- In3Cd3P3SeS2 in Cm: PBEsol E_f -0.40 eV/atom
- CuAg2SbTe4 in I-42m: HSE06 (remark: doubtful: it includes the strain energy of another functional's geometry) E_f -0.10 eV/atom
- W2RhCuAl8 in P312: MACE-MPA-0 (machine-learned potential) E_f -0.19 eV/atom
- LaSbS2F2 in Pmn2_1: optB88-vdW E_f -2.49 eV/atom